DFT results

| Crystal | Space group | Theory | Result |
|---|---|---|---|
| CaFeOS | P63mc | PBEsol+U+V (U and V by linear response) | largest moment of an atom by PBEsol+U+V 3.07 μB |
| PbHgIn2Te4 | I222 | r²SCAN+rVV10 | formation energy -0.29 eV per atom |
| RbAlF4 | I-42m | DFT-PBE | net magnetic moment 0.00 μB per atom |
| FeTa3S6 | P6322 | DFT-PBE | largest atomic moment 0.65 μB; magnetisation 0.00 T; size of the spin polarisation at Fermi level 0.0 %; lead of parallel spins over the best other order -11 meV per magnetic atom |
| LiFeP3O9 | P1 | r²SCAN+U | formation energy -2.33 eV per atom |
| BC2N | R3m | hybrid DFT (HSE06) | computed least direct gap 7.24 eV |
| RhSi3P3 | R3m | DFT (r2SCAN) | net magnetic moment 0.00 μB per atom |
| Ti2OsIr5B | P4/nmm | DFT-PBE | formation energy -0.65 eV per atom |